Simulation summary

With rev-vdW-DF2//r2SCAN+rVV10, we obtain for MoO2Cl2 adsorbed on a full inhibitor layer of butanethiol (bound by BuSH + OH* → C4H9S* + H2O; 3.8 per nm²), less one molecule per cell, on hydroxylated monoclinic HfO2(-111), with 2.3 terminal OH and 2.3 bridging OH per nm² (1.31 nm² cell) (remark: not checked against measurements) a molecular adsorption energy, E(surface + molecule) − E(surface) − E(molecule) of -1.67 eV. Calculations on tetrakis(ethylmethylamido)hafnium adsorbed on a full inhibitor layer of butanethiol (bound by BuSH → C4H9S* + ½ H2; 6.1 per nm²), less one molecule per cell, on W(110) (clean surface) (A = 1.48 nm² per cell) with optB88-vdW//r2SCAN+rVV10 (remark: not checked against measurements; the reference layer relaxed to a lower form) yield a molecular adsorption energy, E(surface + molecule) − E(surface) − E(molecule) of -0.97 eV.